Computed values

| Crystal | Case | Method | Remark | Bader charge of As (mean over 2 atoms 4.1 Å from the defect's centre) [e] | Bader charge of As (one atom 4.4 Å from the defect's centre) [e] | Bader charge of As (one atom 4.5 Å from the defect's centre) [e] | Bader charge of Ga (one atom 5.0 Å from the defect's centre) [e] |
|---|---|---|---|---|---|---|---|
| zinc blende GaAs | Vac_As-Hᵢ, in the q = 0 charge state | r2SCAN meta-GGA | the vacancy's electrons may be shared out unevenly | -0.66 | -0.66 | -0.67 | 0.65 |